Compound; System; Method; Calculated band gap E_g [eV]
ordered Zr0.5Ti0.5Br; atomically thin sheet, bilayer, parallel stacking, Br over Ti; PBE+D3(BJ); 0.0